Task: estimate the LDA result for La1 Pb2 Pd1 in P4/mmm (remark: doubtful: the cell and its end members may not have kept one structure).
Answer: ΔH_mix relative to LaPb3 (Pm-3m) and LaPd3 (Pm-3m) 161.0 meV atom⁻¹